- freestanding (010)-oriented antipolar Pbca Hf0.5Zr0.5O2 thin film with a thickness of 6 cation layers, 2 HF adsorbed on each side of the slab per 51 Å² cell, Hf and Zr on alternating planes, indexed to a 10.0 × 5.2 × 5.1 Å bulk cell: LDA on r2SCAN+rVV10 geometries (remark: not checked against measurements) surface energy σ (mean of both faces, relative to the crystal and free HF at 0 K) 0.13 J m⁻², relative energy (references: bulk monoclinic P21/c and free HF, 0 K) 60.4 meV per cation, parent bulk phase energy with the monoclinic (P21/c) bulk set to zero 26.8 meV per cation
- isolated slab with 6 metal-atom layers built from bulk non-polar Pbcn HfO2 in the (100) orientation, indexing cell 4.9 Å × 5.7 Å × 5.2 Å, O-to-NH substitution density of 1 per 30 Å² per side: PBEsol on r2SCAN+rVV10 geometries (remark: not checked against measurements; it may have no barrier to the lower form; only metastable) surface energy σ (mean of both faces, relative to the crystal and free NH3 and H2O at 0 K) 2.57 J m⁻², relative energy (references: monoclinic P21/c bulk, free NH3 and free H2O, 0 K) 928.7 meV per cation, energy per O-to-NH exchange on the clean film by reaction with NH3 and loss of H2O (products minus reactants) 1.193 eV